formula & symmetry & theory & result \\
\hline
V$_{3}$O$_{2}$F$_{6}$ & P$\bar{1}$ & r²SCAN+U & average QTAIM atomic volume of V 7.7 Å^3; average QTAIM atomic volume of O 13.8 Å^3; average QTAIM atomic volume of F 13.3 Å^3 \\
Cs$_{2}$BiWO$_{8}$P & Ibca & r²SCAN & average QTAIM atomic volume of Cs 35.6 Å^3; average QTAIM atomic volume of Bi 16.7 Å^3; average QTAIM atomic volume of W 12.3 Å^3; average QTAIM atomic volume of P 2.9 Å^3; average QTAIM atomic volume of O 17.3 Å^3 \\
Zn$_{3}$Ca$_{3}$Si & C2/m & r²SCAN & average QTAIM atomic volume of Ca 15.7 Å^3; average QTAIM atomic volume of Zn 29.1 Å^3; average QTAIM atomic volume of Si 27.9 Å^3 \\
ZnCeGeO & P4/nmm & r²SCAN & average QTAIM atomic volume of Ce 18.1 Å^3; average QTAIM atomic volume of Zn 15.2 Å^3; average QTAIM atomic volume of Ge 24.4 Å^3; average QTAIM atomic volume of O 12.0 Å^3 \\
IrPaRbO$_{6}$ & Imma & r²SCAN & average QTAIM atomic volume of Rb 31.1 Å^3; average QTAIM atomic volume of Pa 15.9 Å^3; average QTAIM atomic volume of Ir 10.5 Å^3; average QTAIM atomic volume of O 16.0 Å^3 \\
La2YCoSn & P4/mmm & r²SCAN & average QTAIM atomic volume of La 25.5 Å^3; average QTAIM atomic volume of Y 19.0 Å^3; average QTAIM atomic volume of Co 21.1 Å^3; average QTAIM atomic volume of Sn 50.4 Å^3 \\
MnGeAsO & P4/nmm & r²SCAN+rVV10 & average QTAIM atomic volume of Mn 12.3 Å^3; average QTAIM atomic volume of Ge 16.0 Å^3; average QTAIM atomic volume of As 25.5 Å^3; average QTAIM atomic volume of O 12.2 Å^3 \\
SnCuYSe$_{2}$S & Cmcm & r²SCAN & average QTAIM atomic volume of Y 14.5 Å^3; average QTAIM atomic volume of Cu 13.7 Å^3; average QTAIM atomic volume of Sn 22.9 Å^3; average QTAIM atomic volume of Se 29.7 Å^3; average QTAIM atomic volume of S 25.1 Å^3 \\
RhBa$_{2}$TeO$_{6}$ & R$\bar{3}$m & r²SCAN & average QTAIM atomic volume of Ba 23.3 Å^3; average QTAIM atomic volume of Rh 12.2 Å^3; average QTAIM atomic volume of Te 9.8 Å^3; average QTAIM atomic volume of O 13.3 Å^3 \\
Al$_{6}$PtCo$_{5}$ & Cmmm & r²SCAN & average QTAIM atomic volume of Co 17.5 Å^3; average QTAIM atomic volume of Pt 25.2 Å^3; average QTAIM atomic volume of Al 5.2 Å^3 \\
Y$_{3}$CSe$_{2}$ & Immm & r²SCAN & average QTAIM atomic volume of Y 15.2 Å^3; average QTAIM atomic volume of C 23.1 Å^3; average QTAIM atomic volume of Se 30.1 Å^3 \\
HfNb2Mo & Immm & r²SCAN & average QTAIM atomic volume of Hf 15.7 Å^3; average QTAIM atomic volume of Nb 18.2 Å^3; average QTAIM atomic volume of Mo 20.9 Å^3 \\